compound & space group & system & method & remark & result & measured \\
\hline
TeTiO$_{4}$ & Cmmm, orthorhombic & - & PBEsol & - & volume per atom 12.2 Å3/atom & - \\
CdFeSe$_{2}$ & Cm, monoclinic & [001]–[010] shear strain: +1.5% & PBEsol & - & calculated electronic band gap 0.00 eV & - \\
Ni2AuAlSb2 & R3m & -2.4% biaxial strain in the (0001) plane & PBE & - & average DOS within approximately ±0.2 eV of the Fermi level 0.382 states/eV per atom & - \\
GaLuO3 & R-3 & - & SevenNet-0 (machine-learned potential) & - & Hill shear modulus 63.10 GPa; isotropic Young's modulus in the Voigt–Reuss–Hill (VRH) scheme 169.2 GPa; elastic stiffness c11 286.9 GPa; elastic stiffness c12 155.1 GPa; elastic stiffness c13 116.2 GPa; elastic stiffness c33 253.8 GPa & - \\
rutile-type ZrO2 & P42/mnm & - & PET-OMat-S (machine-learned potential) & - & Hill shear modulus 85.73 GPa; isotropic Young's modulus in the Voigt–Reuss–Hill (VRH) scheme 224.3 GPa; elastic stiffness c11 230.6 GPa; elastic stiffness c12 175.5 GPa; elastic stiffness c13 137.5 GPa; elastic stiffness c33 428.9 GPa & ZrO2 (baddeleyite, P21/c): shear modulus = 97 GPa; ZrO2 (phase not stated): Young's modulus = 205 GPa (298 K) \\
HfZr$_{3}$N$_{4}$ & C2/m, monoclinic & ε_[100] = -3%, uniaxial & PBE & - & average DOS within approximately ±0.2 eV of the Fermi level 0.319 states/eV per atom; E$_{strain}$ 11.18 meV per atom; σ (uniaxial, tension positive) -9.809 GPa & - \\
SnO2 & P42/nmc & on the lattice of ZrO2 & r2SCAN0 & - & calculated smallest direct gap 3.938 eV & SnO2 (P42/mnm): band gap = 3.6 eV (n-type) \\
GeMoS$_{2}$Se$_{2}$ & Cm, monoclinic & - & rev-vdW-DF2 & - & average DOS within approximately ±0.2 eV of the Fermi level 0.381 states/eV per atom & - \\
K$_{3}$Na$_{3}$MnO$_{4}$ & P6$_{3}$mc, hexagonal & - & PBE+U & - & magnetization M 0.00 Bohr magnetons per atom & - \\
GeSi$_{4}$C$_{5}$ & P3m1, trigonal & - & PBE+D2 & - & effective mass of electrons 0.37 mₑ & - \\
InGa$_{2}$AlAs$_{4}$ & Pm, monoclinic & ε_[010] = +1.6%, uniaxial & PBEsol & - & effective mass of electrons 0.03 mₑ & - \\
Ti$_{2}$TaNbN$_{4}$ & R3m, rhombohedral & under biaxial strain of +0.8% in the (0001) plane & LDA & - & average DOS within approximately ±0.2 eV of the Fermi level 0.434 states/eV per atom & - \\
Al6PAs5 & Pm & -1.5% biaxial strain in the (001) plane & r2SCAN & - & calculated electronic band gap 1.57 eV & - \\
SrPbTi$_{2}$O$_{6}$ & P4/mmm, tetragonal & 3 GPa & PET-OMAD-S (machine-learned potential) & - & volume per atom 11.7 Å3/atom & - \\
GaIn$_{3}$N$_{4}$ & P$\bar{4}$3m, cubic & - & PET-OMat-S (machine-learned potential) & without LO-TO splitting & ω$_{max}$(Γ) 569 cm⁻¹ & - \\
Pb$_{2}$ZrTiO$_{6}$ & P4/mmm, tetragonal & same cell size and shape as Ba$_{2}$ZrTiO$_{6}$ & PBE0 & - & calculated electronic band gap 3.60 eV & - \\